V_O near an interface of HfO2/SiO2/Si(110), 1.5 Å into the amorphous HfO2 from interface 2, the first interface of SiO2 with HfO2, total charge +1, reaction: H in the O vacancy → the vacancy + H on a nearby anion; HSE (remark: one path at one site in one model; not checked against measurements); forward barrier: 2.42 eV; reverse barrier: 0.36 eV; reaction energy (final less initial state): 2.06 eV
dangling bond on an As atom bonded to two Ga atoms and one In atom close to the In0.5Ga0.5As(110)/Al2O3 interface, 1.0 Å into the In0.5Ga0.5As from interface 1, the upper (110) face of In0.5Ga0.5As against Al2O3, total charge 0, reaction: As• + H2O → As-OH + H; LC-ωPBE (remark: one path at one site in one model; the released atom ends up bonded, not free; an end point may not be fully relaxed; more than one step, with one saddle converged; the path dips below its start; not checked against measurements); forward barrier: 1.84 eV
Si DB backed by three O atoms near the Si(001)/SiO2 interface, 3.1 Å into the amorphous SiO2 from interface 1, total charge 0, reaction: Si-H → bare Si + H on a nearby anion; r²SCAN (remark: one path at one site in one model; the same calculation in HSE06 missed its lab check); forward barrier: 3.57 eV; reverse barrier: 0.96 eV; reaction energy (final less initial state): 2.60 eV
a regular Si-O bond near the interface of SiO2 on the polar faces of GaN, 1.4 Å into the amorphous SiO2 from interface 2, the N face, (000-1), of GaN against SiO2, total charge 0, reaction: Si-O + H2 → Si-H + H-O; RPBE (remark: one path at one site in one model; the bonds that change differ from those named; may include a change elsewhere in the stack; not checked against measurements); forward barrier: 2.92 eV; reverse barrier: 1.32 eV; reaction energy (final less initial state): 1.60 eV
near-interface Si dangling bond with one Si–Si and two Si–O back bonds in a stack of SiO2 on Si0.75Ge0.25(110) coherently strained to Si, 1.4 Å into the amorphous SiO2 from interface 1, total charge 0, reaction: Si-H + NH3 → Si-NH2 + H2; RPBE (remark: one path at one site in one model; an end point may not be fully relaxed; more than one step, with one saddle converged; not checked against measurements); forward barrier: 0.88 eV; reverse barrier: 0.88 eV
a Si dangling bond (backed by one Ge, one O and one Si) near the interface of SiO2 on Si0.5Ge0.5(001) strained to Si, 0.7 Å into the Si0.5Ge0.5 from interface 2, total charge 0, reaction: Si-H → H in one of that atom's back bonds; r²SCAN (remark: one path at one site in one model; the same calculation in HSE06 missed its lab check); forward barrier: 1.83 eV; reverse barrier: 0.04 eV; reaction energy (final less initial state): 1.79 eV
regular Si-O bond near the interface of SiO2-covered polar 4H-SiC faces (model 3), 0.2 Å into the amorphous SiO2 from interface 1, the Si face, (0001), of 4H-SiC against SiO2, total charge 0, reaction: Si-O + HF → Si-F + H-O; RPBE (remark: one path at one site in one model; not checked against measurements); forward barrier: 0.75 eV; reverse barrier: 1.65 eV; reaction energy (final less initial state): -0.90 eV